HSE06 on r2SCAN geometries gives an O atom (bonded to 1 In, 1 Ga and 1 Zn; 3.61 Å from the defect) at interstitial H (charge +1; as a hydroxyl; nearest metals Ga at 2.3 Å, Zn at 2.4 Å, Ga at 2.8 Å, In at 3.1 Å and Zn at 3.2 Å) in amorphous mixed oxide of indium, gallium and zinc in the atomic proportions 4:2:3 (remark: such values missed their lab check; a learned potential made the glass; the sign means little, as η is near 1) a quadrupole coupling C_Q of ¹⁷O of 4.72 MHz.

ωB97X-D3(BJ) gives the reactant complex of the gas-phase ligand exchange Ru(CH3)Cp(CO)2 + AlH3 → RuHCp(CO)2 + AlH2(CH3) (singlet) a Ru-C distance (bond that the reaction breaks) of 2.13 Å, a Ru-C Mayer bond order (bond that the reaction breaks) of 0.88, a Al-H distance (bond that the reaction breaks) of 1.59 Å, a Al-H Mayer bond order (bond that the reaction breaks) of 0.95, a Ru-H distance (bond that the reaction forms) of 3.69 Å and a Ru-H Mayer bond order (bond that the reaction forms) of 0.00.

r2SCAN+rVV10 gives the Zr-on-Nb substitutional defect at the 180° ferroelectric domain wall parallel to (11-20) in R3c LiNbO3 (the Y wall, charge -1, defect at (0, 0, 0) of the non-polar parent's rhombohedral cell, one defect per 82 Å² of wall) (remark: not checked against measurements; uncorrected for its images' field, which can attract the wall) a binding energy to the wall (positive if they attract) of 0.073 eV and a size of its energy difference between the two domains of 0.000 eV.

ωB97M-V//ωB97X-D3(BJ) gives the gas-phase ion-pair formation e⁻ + Ti(OH) → Ti⁺ + OH⁻ + e⁻ (remark: not checked against measurements; unsure, as CCSD(T) disagrees; a ground state's spin is unsure) a thermochemical threshold energy at 0 K of 9.27 eV.

DD-PBE0 on r2SCAN geometries gives an additional Na atom in phosphosilicate glass (PSG) containing one P atom for every eight Si atoms (Fermi level at mid-gap) (remark: not checked against measurements; the glass is a bond-switching model) a most stable charge state of 1 e.

r2SCAN+rVV10 gives the reaction [CHO2]* + HfCp(NMe2)3 → NMe2* + [CHO2]Hf(C5H5)(NMe2)2* (HfCp(NMe2)3 = (cyclopentadienyl)tris(dimethylamido)hafnium) at a full inhibitor layer of HCOOH (bound by HCOOH → CHO2* + ½ H2; 7.4 per nm²), less one molecule per cell, on clean W(110) (1.48 nm² cell) (remark: an unconfirmed saddle) a Bader charge of the reacting W atom at the transition state of 0.16 e, a Bader charge of the reacting O atom at the transition state of -1.30 e, a Bader charge of the reacting Hf atom at the transition state of 2.42 e and a Bader charge of the reacting N atom at the transition state of -1.13 e.

ωB97M-V//r2SCAN+rVV10 predicts that hexafluorobutadiene adsorbed on Si(111), with one CH3 on each top Si atom (coverage 0.87 per nm², intact) (remark: not checked against measurements) has an adsorption energy (negative if bound) of -0.37 eV.

CCSD(T)//ωB97X-D3(BJ) predicts that gaseous AsCl2(SMe) (name: dichloro(methanethiolato)arsine) (remark: not checked against measurements) has a vertical ionization energy of 9.64 eV, an adiabatic ionization energy of 9.23 eV, a vertical electron affinity of 0.13 eV, an adiabatic electron affinity of 1.59 eV and an anion vertical detachment energy of 3.10 eV.